DFT results

With HSE06 hybrid DFT, we obtain for an antimony-on-carbon substitution in Si2CN4 (Aea2) (remark: a charge may not be stable; the carriers may be the host's own; the host's gap may be too narrow; this method missed its lab check) a charge-state transition level (1-/2-) referenced to the VBM of 4.97 eV, a charge-state transition level (1-/2-) under the CBM of 0.81 eV, a charge-state transition level (2-/3-) referenced to the VBM of 4.98 eV and a charge-state transition level (2-/3-) under the CBM of 0.80 eV. Calculations on a rhodium-on-hafnium substitution in HfZrO4 (Pc) (polar orthorhombic phase, Hf and Zr in alternate (001) planes, charge -2, spin 1/2, about C1 symmetry, nucleus: Hf with 7 O at 2.07 to 2.24 Å, 3.55 Å from the atom with the most spin) with PBEsol on HSE06 geometries yield a site spin magnetisation (Voronoi-cell integration) of 0.001 electrons. Calculations on the band of the rock of CH3 bonded to C (mixed with the wag of CH2 bonded to C and three Mo; C-C stretch of CH3 bonded to C; the higher in wavenumber of 2 such; one mode per cell) at the reacting site before the step Et* → CH2=CH2* + H* (earlier: Et is adsorbed alone) on bare Mo(110) (1.1 nm² cell) with r2SCAN+rVV10 (remark: such values missed their lab check in r2SCAN+rVV10) yield a harmonic frequency of 1045 1/cm and a harmonic wavenumber with deuterium substituted for hydrogen of 766 1/cm. Calculations on a Cl atom (bonded to Si, and to Zr of the surface; one of 2 alike) of intact adsorbed SiCl4 on hydroxylated monoclinic ZrO2(-111), with 4.5 bridging OH per nm² (coverage 0.75 per nm²) with HSE06 ΔSCF on r2SCAN+rVV10 geometries (remark: its lab check passed, but had no case like this; partly dissociated, with a bond stretched by over 18%; a bond of the surface opens) yield a Cl 2p3/2 BE (vs. E_vac of the adsorbate-free surface, one-point calibration to experiment) of 203.28 eV. With HSE06 on r2SCAN geometries, we obtain for a Ga atom (bonded to 4 O; 2.50 Å from the defect) at interstitial H (charge +1; as a hydroxyl; nearest metals Ga at 2.5 Å, Ga at 2.5 Å, Ga at 2.7 Å, Ga at 2.9 Å and Ga at 3.1 Å) in amorphous-phase Ga2O3 (remark: such values missed their lab check; a learned potential made the glass) a NQCC C_Q for Ga-71 of 21.2 MHz. Calculations on a nitrogen-on-oxygen substitution next to a calcium-on-hafnium substitution in monoclinic HfO2 (charge +1, spin 1, on the O site with 3 Hf at a mean 2.08 Å, about C1 symmetry, nucleus: Hf with 7 O at 2.06 to 2.30 Å and 1 N at 2.93 Å, 2.93 Å from the atom with the most spin) with HSE06 hybrid DFT (remark: the isotropic part lacks core polarization) yield a Hf-177 isotropic HFCC of 7.32 MHz and a ¹⁷⁷Hf anisotropic hyperfine parameter b (A∥ = a + 2b) of 0.85 MHz. Calculations on an O atom (bonded to 4 Zn; 3.25 Å from the defect) at an O vacancy holding one H (charge -1; as H on metal; the missing O was bonded to 4 Zn; nearest metals Zn at 1.6 Å, Zn at 1.8 Å, Zn at 2.1 Å, Zn at 2.3 Å and Zn at 3.1 Å) in a-GaZnO (Ga:Zn = 1:5) with r2SCAN meta-GGA (remark: not checked against measurements; a learned potential made the glass; it may ionize in a larger cell; metals trap two of the electrons, and in HSE06 such forms are almost never as stable as charge +1; without the cell's charged background, about 0.2 eV higher per unit of positive charge; with the core hole its sign may differ) yield an O 1s binding energy shift in the initial-state approximation, relative to the O mean in the pristine film of 0.05 eV and an O 1s binding energy shift in the initial-state approximation, relative to the same atom without the defect of 0.04 eV. With DD-PBE0, we obtain for nitrogen incorporated in place of oxygen in an amorphous Ga-Zn-O network (Ga-to-Zn ratio of 1 to 1) (site-averaged value) (remark: a learned potential made the glass; not checked against measurements, and a related check on crystals missed; a single hole may be bound too weakly) an effective electron correlation energy (U) of 0.44 eV. Calculations on cleavage through a sheet of Os on Ir sites in the (111) plane of Ir (Fm-3m) (3.91 Os per nm² or 1 per 4 primitive cells of the plane, neutral cell, cut between atomic planes 2.22 Å apart) with r2SCAN meta-GGA yield a traction at a rigid opening displacement of 0.25 Å of 38.7 GPa, a traction at a rigid opening displacement of 0.45 Å of 44.4 GPa, a traction at a rigid opening displacement of 0.65 Å of 40.5 GPa, a traction at a rigid opening displacement of 0.9 Å of 31.6 GPa, a traction at a rigid opening displacement of 1.4 Å of 15.7 GPa and a traction at a rigid opening displacement of 2.2 Å of 4.31 GPa. With r2SCAN meta-GGA, we obtain for HfO2 in the monoclinic P21/c structure, La content 6.25% of cation sites, oxygen-vacancy content 1.56% compensating and 3.12% uncompensated, per oxygen site (zero stress, one Hf30La2O61 special quasirandom structure (SQS)) (remark: not checked against measurements) a relative energy (polar Pca2_1 phase = 0) of -31.7 meV per formula unit. With LAK on r2SCAN geometries, we obtain for a Zn atom (bonded to 3 O and 1 H; to 4 O without the defect; 1.75 Å from the defect) at an O vacancy holding one H (charge -1; as H on metal; the missing O was bonded to 1 In, 2 Ga and 1 Zn; nearest metals Zn at 1.9 Å, Ga at 1.9 Å, In at 2.5 Å, Ga at 2.9 Å and Ga at 3.1 Å) in amorphous-phase InGaZnO4 (remark: such values missed their lab check; a learned potential made the glass; it may ionize in a larger cell; metals trap two of the electrons, and in HSE06 such forms are almost never as stable as charge +1; includes a lasting rearrangement of the glass) a ⁶⁷Zn quadrupolar coupling constant C_Q of 23.6 MHz. With r2SCAN+rVV10, we obtain for FE Hf0.5Zr0.5O2(111) (Pca2_1) between (111)-oriented platinum plates with no voltage across them (6 cation planes thick, ordered alloy, fcc Pt strained to fit the film, abrupt single-domain model, polarization counted from cubic fluorite, with La in place of all the outermost cations and 1/2 O removed for each outermost cation at its top interface, polarized toward the top interface, at the interface that the polarization points toward) (remark: not checked against measurements; an electrode reconstructed) a distance along the interface normal from the film's last cations to the 1st electrode layer of 2.96 angstrom, an electrode rumpling (first atomic layer) of 0.38 angstrom, a Bader charge per unit area of the electrode half nearer the interface of -2.12 e/nm², an average Bader charge of the film's outermost O atoms of -1.17 e and a largest outward offset of the film's O from its terminal cation layer of 1.00 angstrom. With rev-vdW-DF2, we obtain for the reaction Ru(PhEt)(chd)* → Ru(chd)* + PhEt* on Ru(10-15) precovered with 5.9 CO per nm² (1.69 nm² cell, PhEt: ethylbenzene, chd: 1,3-cyclohexadiene) (remark: this method missed its lab check on clean surfaces' barriers; the clean surface's value is doubtful) a transition-state energy relative to that on the clean surface, both referenced to the gas phase of 0.94 eV. Calculations on an O atom (bonded to 2 In and 1 Ga; 3.40 Å from the defect) at interstitial H (charge +1; as a hydroxyl; nearest metals Ga at 2.4 Å, Ga at 2.5 Å, In at 3.0 Å, Ga at 3.2 Å and Ga at 3.3 Å) in amorphous In-Ga oxide (In:Ga = 1:2) with LAK on r2SCAN geometries (remark: such values missed their lab check; a learned potential made the glass; includes a lasting rearrangement of the glass) yield a C_Q (e²qQ/h) of ¹⁷O of -4.23 MHz. With r2SCAN+rVV10, we obtain for Cl/Ta(110) with 1.1 Cl atoms nm⁻² adsorbed on the originally clean surface (0.92 nm² surface cell) (remark: from a provisional projection) an average ICOHP of the Cl-Ta bonds for added Cl coordinated to 3 Ta of -2.42 eV and an ICOBI_avg (Cl–Ta) for added Cl with 3 Cl–Ta bonds of 0.33. Calculations on polar o-phase Hf0.5Zr0.5O2 (Pca21, No. 29) with Se at an anion-site fraction of 1.56% (0 GPa, one Hf16Zr16O63Se quasirandom supercell, spatially uniform +P to −P switching, cross-plane oxygen motion through Pbcm) with r2SCAN+rVV10 yield an anion switching displacement relative to the cations (mean) of 0.682 angstrom and an effective anion charge averaged over the switching path of -2.04 e. Calculations on heavily oxygen-doped 4H-SiC (P6_3mc) with 1.56% carbon-site substitution (7.6×10²⁰ cm⁻³) (periodic array of neutral dopants, site beside 4 Si (quasi-cubic), at the undoped r2SCAN lattice, second-lowest competing form, site symmetry m) with r2SCAN meta-GGA (remark: not checked against measurements) yield an energy relative to the preferred form with site symmetry m of 0.18 eV, a mean bond distance between the oxygen atom and its first neighbours of 2.020 angstrom, a shortest O nearest-neighbor distance of 1.791 angstrom, a maximum nearest-neighbor (NN) distance d_max of O of 2.627 angstrom and an O off-center displacement of 0.57 angstrom. With r2SCAN meta-GGA, we obtain for indium-doped α-Ga2O3, R-3c, with In substituting for 1.56% of the Ga atoms (6.5×10²⁰ /cm³) (periodic array of neutral dopants, at the undoped r2SCAN lattice, site symmetry 3) (remark: not checked against measurements) a mean bond distance between the indium atom and its first neighbours of 2.127 angstrom, a shortest In nearest-neighbor distance of 2.052 angstrom, a maximum nearest-neighbor (NN) distance d_max of In of 2.201 angstrom, an In off-center displacement of 0.08 angstrom and an average first-nearest-neighbor (1NN) distance at the host site prior to substitution of 1.999 angstrom. Calculations on a short-circuited Pt(001)/BaTiO3(001)/Pt(001) capacitor with a tetragonal P4mm film (17 cation planes thick, ending in BaO, fcc Pt strained to fit the film, abrupt single-domain model, with Sr in place of all the outermost cations at its top interface, at the bottom electrode) with PBEsol with a finer k-mesh on r2SCAN+rVV10 geometries (remark: the same calculation in r2SCAN+rVV10 missed its lab check; includes any change in the interface's bonding) yield an electron barrier change ΔΦn upon polarization switching (away from the electrode minus toward it) of -0.46 eV. Calculations on an Ga atom dissolved interstitially in amorphous W36Si14N50 (initially placed in the largest voids and relaxed, averaged over sites) with RPBE on r2SCAN geometries (remark: not checked against measurements; a learned potential made the glass; the glass settled further at some sites) yield a solution energy relative to bulk Ga of 0.88 eV. With r2SCAN meta-GGA, we obtain for an In atom (bonded to 5 O at 2.03 to 2.36 Å) in amorphous In-Zn oxide (In:Zn = 1:1) (defect-free, quenched sample 5) (remark: such values missed their lab check, which had only other elements; a learned potential made the glass) a C_Q(¹¹⁵In) of -331 MHz and a ηQ of 0.34. With rev-vdW-DF2//r2SCAN+rVV10, we obtain for the removal of one surface atom as SiI(g) on bare 2×2-reconstructed Si(111) containing adatoms and rest atoms, following iodine adsorption to 2.6 × 10¹⁴ cm⁻² (1.53 nm² surface cell) (remark: not checked against measurements; a rebuilt layer, which a real surface needn't reach; an upper bound) a lowest removal energy found among the sites, with any ligands supplied by the surface of 4.63 eV. Calculations on an O atom (bonded to 2 In and 2 Ga; 3.50 Å from the defect) at interstitial H (charge -1; as H on metal; nearest metals In at 1.8 Å, In at 1.9 Å, Zn at 3.0 Å, In at 3.2 Å and Ga at 3.2 Å) in amorphous In-Ga-Zn oxide (In:Ga:Zn = 3:2:1) with r2SCAN meta-GGA (remark: not checked against measurements; a learned potential made the glass; usually not the lowest form at this charge; includes a lasting rearrangement of the glass; without the cell's charged background, about 0.2 eV higher per unit of positive charge; with the core hole its sign may differ) yield an O 1s binding energy shift in the initial-state approximation, relative to the O mean in the pristine film of -0.25 eV and an O 1s binding energy shift in the initial-state approximation, relative to the same atom without the defect of -0.14 eV. With LAK on r2SCAN geometries, we obtain for Se-substituted AlP (F-43m, 1.56% Se occupancy on the P site, 3.8×10²⁰ cm⁻³) (neutral dopants in a periodic supercell, undoped r2SCAN lattice parameters, without SOC) (remark: not checked against measurements) a free electrons per dopant of 1.